* tetragonal WCrTa<sub>2</sub>N<sub>2</sub> [P4mm]: MACE-MPA-0 (machine-learned potential) Debye temperature derived from elastic moduli 404.6 K
* cubic YNaRbCsCl<sub>6</sub> [F-43m]: LDA Debye temperature derived from elastic moduli 227.5 K
* Sr3ZnIn [Cmcm]: GGA-PBEsol Debye temperature derived from elastic moduli 196.8 K
* monoclinic MoYN<sub>3</sub> [P2<sub>1</sub>/m]: GGA-PBEsol Debye temperature derived from elastic moduli 408.6 K
* tetragonal Cs<sub>2</sub>GeBrCl<sub>4</sub>I [I4mm]: r²SCAN Debye temperature derived from elastic moduli 133.5 K
* orthorhombic In<sub>5</sub>CdPd<sub>2</sub> [Amm2]: PET-OMat-S (machine-learned potential) Debye temperature derived from elastic moduli 155.7 K
* orthorhombic AlLa<sub>3</sub>Mg [Cmcm]: GGA-PBEsol Debye temperature derived from elastic moduli 206.3 K
* monoclinic Cr<sub>3</sub>Nb<sub>2</sub>C<sub>2</sub> [C2/m]: r²SCAN Debye temperature derived from elastic moduli 634.4 K
* monoclinic VAs<sub>4</sub> [C2/c]: SevenNet-0 (machine-learned potential) Debye temperature derived from elastic moduli 230.9 K
* orthorhombic ordered GaP<sub>0.6</sub>As<sub>0.4</sub> [Imm2]: MACE-MPA-0 (machine-learned potential) Debye temperature derived from elastic moduli 359.7 K
* monoclinic Mg<sub>6</sub>Te<sub>5</sub>Se [C2/m]: HSE Debye temperature derived from elastic moduli 304.4 K
* orthorhombic Ga<sub>4</sub>Ru<sub>3</sub>FeIn<sub>4</sub> [Imm2]: PET-OMat-S (machine-learned potential) Debye temperature derived from elastic moduli 247.5 K